(100)-oriented orthorhombic Cr1 Mn1 O8 Sb2 surface (Cmmm), slab thickness = 9.6 Å by r²SCAN+rVV10 (remark: not the ground state) => work function Φ 5.87 eV
(001)-oriented tetragonal Pt4 Ru5 surface (I4/mmm), slab thickness = 5.7 Å by PBEsol => work function Φ 5.20 eV
(101)-oriented tetragonal Co2 Sn1 Zr2 surface (P4/mbm), slab thickness = 11.9 Å by HSE06 => work function Φ 3.54 eV
(001)-oriented tetragonal Pt2 Rh5 surface (I4/mmm), slab thickness = 13.4 Å by r²SCAN => work function Φ 5.59 eV
(010)-oriented monoclinic Pb1 Se6 Sn5 surface (C2/m), slab thickness = 6.3 Å by r²SCAN => work function Φ 4.32 eV
MoNi2Si3 (R3m), (11-20) surface, 5.6 Å film by r²SCAN => work function Φ 4.54 eV
Zr3NO (R-3), (0001) surface, 5.2 Å film by HISS => work function Φ 4.46 eV
(11-20)-oriented rhombohedral Ba1 In1 Rh2 surface (R-3m), slab thickness = 9.2 Å by r²SCAN+SOC => work function Φ 3.31 eV
(100)-oriented orthorhombic In1 Ni2 Te1 surface (Pbcm), slab thickness = 7.9 Å by HSE12 => work function Φ 4.47 eV
(100)-oriented monoclinic Ag1 Sb1 Se3 surface (C2/m), slab thickness = 20.4 Å by HSE06 => work function Φ 5.42 eV
Ag5 Cu1, film with its surfaces parallel to the (010) planes, film thickness ca. 8 Å, Miller–Bravais indices {11-20} in the hexagonal parent, Zn substitution at the outermost Ag positions by HSE06 => work function Φ 4.08 eV
(010)-oriented monoclinic Ag3 Al2 Zn3 surface (C2/m), slab thickness = 4.6 Å by PBEsol => work function Φ 4.48 eV
(100)-oriented monoclinic Ag4 Au1 Pd1 surface (C2/m), slab thickness = 12.8 Å by r²SCAN+SOC (remark: doubtful) => work function Φ 4.21 eV
(001)-oriented monoclinic Au5 Zn2 surface (C2/c), slab thickness = 11.0 Å by r²SCAN => work function Φ 4.73 eV
(10-10)-oriented hexagonal Ge1 Sb2 Zr6 surface (P-62m), slab thickness = 19.5 Å by BEEF-vdW => work function Φ 3.92 eV
NbW2S5Te, neutral S vacancy (site 4 of 5) in a sheet, 27-atom cell by HSE06 (remark: doubtful) => work function Φ 5.05 eV
Sc5As4Se (Immm), (010) surface, 8.1 Å film by HSE06 => work function Φ 3.56 eV
CoPt4Ni4 (I4/mmm), (100) surface, 11.9 Å film by HSE06 (remark: doubtful) => work function Φ 4.59 eV
(001)-oriented cubic Al12 Si1 surface (Im-3), slab thickness = 11.4 Å by PBEsol => work function Φ 4.08 eV
Hf2PdSi2 (Immm), (100) surface, 7.6 Å film by r²SCAN+SOC => work function Φ 4.02 eV
(110)-oriented cubic Co1 Hf1 In1 Ir1 surface (F-43m), slab thickness = 9.0 Å by HSE06 (remark: doubtful) => work function Φ 4.21 eV
TaW3Si8 (C2/m), (001) surface, 7.9 Å film by r²SCAN => work function Φ 4.40 eV
(11-20)-oriented rhombohedral La4 N2 O1 surface (R-3m), slab thickness = 5.4 Å by HSE06 => work function Φ 2.45 eV
(10-10)-oriented hexagonal Ga2 Ru1 Sc6 surface (P-62m), slab thickness = 6.6 Å by HSE12 => work function Φ 3.43 eV